{"formula": "cubic NaNbO3", "case": "P = 8 GPa", "xc": "r2SCAN", "lowest optical phonon at the zone centre (negative if imaginary) [cm⁻¹]": -160.8}
{"formula": "TiTa2W8", "sg": "C2/m, monoclinic", "xc": "PET-MAD-S 1.6 (machine-learned potential)", "lowest optical phonon at the zone centre (negative if imaginary) [cm⁻¹]": 96.90}
{"formula": "Au2GaSb2", "sg": "Cmc21", "xc": "PBEsol", "lowest optical phonon at the zone centre (negative if imaginary) [cm⁻¹]": 24.71}
{"formula": "LiZr4TiGe4", "sg": "P4/m", "xc": "SevenNet-l3i5 (machine-learned potential)", "lowest optical phonon at the zone centre (negative if imaginary) [cm⁻¹]": 85.00}
{"formula": "URuSb2", "sg": "P4/nmm", "xc": "PET-OMat-S (machine-learned potential)", "lowest optical phonon at the zone centre (negative if imaginary) [cm⁻¹]": 59.21}
{"formula": "Sr2AgO2I", "sg": "R-3m, rhombohedral", "xc": "SevenNet-l3i5+D3(BJ) (machine-learned potential)", "lowest optical phonon at the zone centre (negative if imaginary) [cm⁻¹]": 48.06}
{"formula": "SrHfSb2", "sg": "R-3m, rhombohedral", "xc": "MACE-MPA-0 (machine-learned potential)", "lowest optical phonon at the zone centre (negative if imaginary) [cm⁻¹]": 87.21}
{"formula": "Ti2GeN", "sg": "R-3m, rhombohedral", "xc": "HSE06", "lowest optical phonon at the zone centre (negative if imaginary) [cm⁻¹]": 116.5}